amorphous HfO2 with 6.7×10¹⁴ OH/cm², HfCl4 adsorbed on a full inhibitor layer of (dimethylamino)trimethylsilane (bound by SiMe3(NMe2) + H* → SiC3H9* + C2H7N; 2.5 per nm²), slab cell with a surface area of 1.19 nm²
functional: r2SCAN+rVV10
remark: not checked against measurements; one patch of a glass that a learned potential made
energy of molecular adsorption, with negative values meaning bound: -1.27 eV

otherwise H-terminated Si(001)-(2×1), reaction SiH3CH3(g) → SiH3* + CH3* (dissociative adsorption) at the two atoms of one dimer (bare Si and bare Si), lateral cell area of 2.36 nm²
functional: r2SCAN+rVV10
d(Si–Si) at the TS (bond formed): 2.70 Å
d(C–Si) at the TS (bond formed): 2.42 Å
TS bond length of the Si–C bond that is cleaved: 1.99 Å
lower bound on ν_imag at the transition state: 295 cm^-1

Ga-doped Si (Fd-3m, 3.12 at.% substitutional Ga, 1.5×10²¹ cm⁻³), periodic neutral impurities, r2SCAN lattice of the undoped host, spin-orbit coupling neglected
functional: DFT (r2SCAN)
remark: not checked against measurements
Fermi level depth below the valence band maximum (undoped host, rigid-band approximation, same hole concentration): 0.396 eV
N(E_F) of the undoped host with rigid bands at the same hole concentration: 6.3e+21 per eV per cm³

H⁺ release from aqueous [Ca(H2PO4)(H2O)7]⁺ to form dissolved [Ca(HPO4)(H2O)7], ligand, in any protonation state: phosphate
functional: PBE0-D3(BJ)/SMD//B3LYP-D4 with 12 explicit outer waters
remark: the same calculation in ωB97M-V/SMD missed its lab check; the method's mean absolute error on like measurements is 2.2 log units
acid ionization constant (pK_a) at 25 °C: 0.1